Calculated properties

PET-MAD-S 1.6 (machine-learned potential) predicts that the rubidium potassium carbide RbKC2 [Pnma, #62] has a min. optical phonon freq. at Γ (imag. as negative) of 52.55 cm⁻¹.

MACE-MPA-0 (machine-learned potential) gives W5Mo3 intermetallic [R32, #155] a min. optical phonon freq. at Γ (imag. as negative) of 78.10 cm⁻¹.

GGA-PBEsol gives the rubidium potassium rhodium chloride Rb2KRhCl6 [P-3m1, #164] a min. optical phonon freq. at Γ (imag. as negative) of 27.99 cm⁻¹.

rVV10 predicts that the lithium thallium chloride LiTlCl4 [C2/m, #12] has a min. optical phonon freq. at Γ (imag. as negative) of 67.30 cm⁻¹.